formula  space group  case  functional  longest distance from Ca to its first shell of neighbours [Å]  strain normal to the (001) plane [%]
orthorhombic AsCaIMg  #25  +1% biaxial strain parallel to (001)  GGA-PBEsol  3.133  -1.422